With r²SCAN, we obtain for RbNa₃Hg₄ intermetallic [Pmma] a V/N of 29.9 Å³ per atom.
Calculations on a (101̄7) slab of zinc indium tin oxide (ZnIn₂SnO₆) [R3] with r²SCAN+rVV10 yield an E_surf of 1.42 J/m2.
Calculations on lanthanum indium telluride (La₂InTe) [Fm3̄m] with r²SCAN yield a max. atomic moment of 0.27 μB, a Js of 0.05 T, an absolute spin polarisation at the Fermi level of 23 % and an energy gain of the FM state over the most stable alternative spin configuration of 9 meV per magnetic atom.
With HSE06, we obtain for BaGe7N10 [Pc] a calculated smallest direct gap of 3.94 eV, a crystallographic density Dx of 5.21 g/cc and an energy above the convex hull of competing phases of 30 meV per atom.